r²SCAN+rVV10 predicts that amorphous Al₀.₇₆Y₀.₁₂Zr₀.₁₂O₁.₅₆ (remark: a learned potential made the glass) has a density of 3.74 g/cm³. r²SCAN+rVV10 gives amorphous In₀.₅₆Hf₀.₁₈Al₀.₁₅Sn₀.₁₁O₁.₆₄₅ (remark: a learned potential made the glass) a density of 6.990 g/cm³, a Young's modulus of 132.033 GPa, a mean coordination of the cations of 5.724, a mean bond length of 2.095 Å and a formation energy of -2.381 eV/atom. r²SCAN+rVV10 predicts that amorphous AlSiOxNy (Al:Si = 88:12, O:N = 84:16) (remark: a learned potential made the glass) has a density of 3.05 g/cm³. r²SCAN+rVV10 predicts that amorphous Si76Al24 oxynitride with 5% N (remark: a learned potential made the glass) has a density of 2.38 g/cm³. r²SCAN+rVV10 predicts that amorphous Al46Ba38Hf16 oxide (remark: a learned potential made the glass) has a density of 5.07 g/cm³. r²SCAN+rVV10 gives amorphous HfScOxNy (Hf:Sc = 91:9, O:N = 93:7) (remark: a learned potential made the glass) a density of 9.17 g/cm³. r²SCAN+rVV10 predicts that amorphous Si₀.₁₅Sb₀.₂₃Se₀.₅₄S₀.₀₈ (remark: a learned potential made the glass) has a density of 4.165 g/cm³, a Young's modulus of 14.583 GPa, a mean coordination of 2.567, a mean bond length of 2.454 Å and a formation energy of -0.310 eV/atom. DFT-r2SCAN gives amorphous Fe62Co28Zr10 (remark: a learned potential made the glass; some cells are partly ordered) a density of 7.84 g/cm³. r²SCAN+rVV10 gives amorphous SiBOxNy (Si:B = 61:39, O:N = 41:59) (remark: a learned potential made the glass) a density of 2.419 g/cm³, a Young's modulus of 129.451 GPa, a mean coordination of the cations of 3.578, a mean bond length of 1.614 Å and a formation energy of -1.627 eV/atom. a learned potential predicts that amorphous SiYLaOxNy (Si:Y:La = 39:38:23, O:N = 82:18) has a density of 4.661 g/cm³, a number density of 70.995 atoms/nm³ and a mean coordination of the cations of 5.718. r²SCAN+rVV10 gives amorphous Ge₀.₁₆Sb₀.₁₃Se₀.₇₁ (remark: a learned potential made the glass) a density of 4.53 g/cm³. r²SCAN+rVV10 gives amorphous Ti52Ga48 oxide (remark: a learned potential made the glass) a density of 4.46 g/cm³. r²SCAN+rVV10 predicts that amorphous Hf₀.₈₄Al₀.₁₆O₁.₉₂ (remark: a learned potential made the glass) has a density of 8.780 g/cm³, a Young's modulus of 167.908 GPa, a mean coordination of the cations of 6.227, a mean bond length of 2.075 Å and a formation energy of -3.665 eV/atom. r²SCAN+rVV10 gives amorphous As₀.₃₂Te₀.₂₉Se₀.₃₉ (remark: a learned potential made the glass) a density of 4.88 g/cm³. a learned potential gives amorphous Si₀.₇₁Sc₀.₂₉O₁.₈₅₅ a density of 2.563 g/cm³, a number density of 70.325 atoms/nm³ and a mean coordination of the cations of 4.412. r²SCAN+rVV10 gives amorphous SiMgOxNy (Si:Mg = 90:10, O:N = 84:16) (remark: a learned potential made the glass) a density of 2.56 g/cm³. r²SCAN+rVV10 gives amorphous Si₀.₅₇Ca₀.₂₄Ba₀.₁₉O₁.₅₇ (remark: a learned potential made the glass) a density of 3.35 g/cm³. r²SCAN+rVV10 predicts that amorphous Hf₀.₅₄Sc₀.₄₆O₁.₇₇ (remark: a learned potential made the glass) has a density of 7.22 g/cm³. r²SCAN+rVV10 predicts that amorphous Nb₀.₆₆Ta₀.₁₃Zn₀.₀₈Te₀.₁₃O₂.₃₁₅ (remark: a learned potential made the glass) has a density of 4.97 g/cm³. r²SCAN+rVV10 predicts that amorphous Ge₀.₀₇As₀.₀₇Sb₀.₂₃Te₀.₆₃ (remark: a learned potential made the glass) has a density of 5.75 g/cm³. r²SCAN+rVV10 predicts that amorphous Zr54La27Ti19 oxide (remark: a learned potential made the glass) has a density of 5.42 g/cm³. DFT-r2SCAN predicts that amorphous Fe₀.₇₆Y₀.₁Co₀.₀₈B₀.₀₆ (remark: a learned potential made the glass) has a density of 7.09 g/cm³. DFT-r2SCAN predicts that amorphous Fe₀.₅₉Si₀.₁₈P₀.₂₃ (remark: a learned potential made the glass) has a density of 6.337 g/cm³, a mean coordination of 10.852, a mean bond length of 2.512 Å and a formation energy of -0.134 eV/atom. r²SCAN+rVV10 gives amorphous Ge36Se32Te32 (remark: a learned potential made the glass) a density of 4.83 g/cm³.